First-principles data

Calculations on cubic Mn2HfSn in Fm-3m with r²SCAN yield a calculated band gap of 0.00 eV. With HSE, we obtain for trigonal RbTl2IBr2 in P-3m1 a calculated band gap of 3.35 eV.